Q: What does ωB97M-V/SMD//B3LYP-D4 give for the first transition state in the aqueous cleavage of the Nb-N bond of NbO(OH)2-NHNbO(OH)2 (a cluster model of the oxidised surface of a nitride of Nb) by HF2⁻ (3 further explicit waters, etchant at 1 mol/L, a path on which the metal first binds the new group; at this point: Nb-F forms)?
A: The forming-bond Nb–F Wiberg index is 0.07.